Calculations on Cd2 K2 O3 (space group P2₁/c) with hybrid DFT (HSE06) yield a calculated band gap of 1.93 eV.

With r2SCAN+rVV10, we obtain for a (110)-oriented surface of Br1 Hg2 In1 (space group Cmcm) a surface energy of 0.33 J/m².

With DFT-PBEsol, we obtain for the (111) surface of Pt5AgSi (space group P4/mmm) a surface energy of 1.72 J/m².

With r2SCAN+rVV10, we obtain for the (150) surface of BaRhAs2 (space group Cmcm) a work function of 3.56 eV.

Calculations on Zn3SeS2 (space group P3m1) with DD-RSH-CAM with spin-orbit coupling yield a calculated band gap of 3.19 eV.

Calculations on the (001) surface of Ti4CO5 (space group C2/m) with DFT (r2SCAN) yield a work function of 4.89 eV.

Calculations on Bi1 S1 Sb1 Te2 (space group R3m) with the RPA on parting layers (on PBEsol's orbitals, with optB86b-vdW's spacing and relaxation) yield an exfoliation energy by the RPA of 18.9 meV/Å².

Calculations on Nd3AlC (space group Pm-3m) with DFT (r2SCAN) yield a bulk modulus of 67 GPa.

Calculations on Co1 Ti5 (space group Cmcm) with DFT (r2SCAN) yield a formation energy of -0.04 eV per atom.

With RPBE, we obtain for a (201)-oriented surface of Li1 O6 Ti3 (space group Cm) an adsorption energy of OH by RPBE of -1.34 eV, an adsorption energy of OOH by RPBE of 2.03 eV and an adsorption energy of OH less that of OOH by RPBE of -3.37 eV.

Calculations on HoTl3 (space group Pm-3m) (no spin) with DFT (r2SCAN) (remark: 4f levels left out) yield a calculated band gap of 0.00 eV.

With DD-RSH-CAM with spin-orbit coupling, we obtain for Al1 N3 Si1 Sr1 (space group P2₁) a calculated excess of the least direct gap over the band gap by DD-RSH-CAM of 0.15 eV.